{"formula": "a single Ta adatom at a B step (with a triangular microfacet) of Cu(111)", "xc": "transition-state theory on r2SCAN+rVV10", "remark": "this method missed its lab check on barriers; the adatom is metastable, as it's lower once it enters or rearranges the surface; functionals disagree on its spin; the prefactor is assumed, and may be tenfold off; only a scale, as the barrier is under 3 kT", "frequency per pathway of exchange descent at the step edge at 25 °C [s⁻¹]": 1.9e+11, "frequency per pathway of exchange descent at the step edge at 100 °C [s⁻¹]": 2.9e+11, "frequency per pathway of exchange descent at the step edge at 250 °C [s⁻¹]": 4.7e+11, "frequency per pathway of exchange descent at the step edge at 400 °C [s⁻¹]": 6.1e+11}
{"formula": "cubic Al", "sg": "Fm-3m", "case": "complex of two manganese atoms replacing two aluminum atoms, 108-atom host supercell", "xc": "r²SCAN", "Mn–Mn distance in the lowest-energy configuration found [Å]": 4.87}
{"formula": "pre-reactive complex for the silylation reaction InF3 + Si2H6 → In(SiH3)F2 + SiH3F in the gas phase", "case": "multiplicity: singlet", "xc": "ωB97M-V//ωB97X-D3(BJ)", "remark": "not checked against measurements", "ΔH_298 with respect to the isolated reactants [kJ/mol]": -39.5}
{"formula": "HfNi2Si2", "sg": "I4/mmm", "xc": "r²SCAN", "remark": "not checked against measurements", "e-ph coupling constant": 0.303, "a-axis transport EPC constant": 0.327, "λ_tr along the c axis": 0.342, "logarithmic average phonon frequency ω_log [meV]": 19.1}
{"formula": "isolated system of one neutral iodine atom and one neutral tungsten atom", "case": "lowest potential curve found, separated-atom asymptote set to zero", "xc": "scalar-relativistic LDA", "remark": "not checked against measurements", "energy relative to the separated atoms at R = 0.9 Å [eV]": 477.5, "energy relative to the separated atoms at R = 1 Å [eV]": 304.8, "energy relative to the separated atoms at R = 1.1 Å [eV]": 197.7}
{"formula": "(2×1)-reconstructed Si(100) carrying one F on every dimer atom", "case": "etch step F2(g) → F (on a further Si) + F (on a further Si and a further Si), with the surface's Si-Si parted (the first reaction of F2 near the Si-Si back bond of (*Si)SiF3; once the site has reacted with 2 F2), A = 1.18 nm² per surface cell", "xc": "r2SCAN+rVV10", "zero-point correction to the adsorption energy before reaction [eV]": 0.02, "change in zero-point energy from the separated reactants to the product [eV]": 0.06}
{"formula": "bare CoSi2(111), ending in a Si-Co-Si trilayer", "case": "surface Co atom (bonded to 7 Si, and to 2 C of the adsorbate; 0.6 Å below the adsorbate-free surface's top heavy atom) beside intact adsorbed C2H2, coverage 0.91 per nm²", "xc": "RPBE ΔSCF on r2SCAN+rVV10 geometries", "remark": "its lab check passed, but had no case like this", "binding energy offset of the cobalt 2p3/2 photoemission peak from the substrate's own peak [eV]": -0.04}
{"formula": "GaAs(110) with one OH on each surface Ga atom and one H on each surface As atom", "case": "surface O atom (bonded to H and Ga; level with the surface's top heavy atom; one of 6 alike)", "xc": "HSE06 ΔSCF on r2SCAN+rVV10 geometries", "remark": "its lab check passed, but had no case like this; the surface is metastable, as it has a lower form", "O 1s XPS binding energy on the vacuum scale with single-line experimental calibration [eV]": 535.67}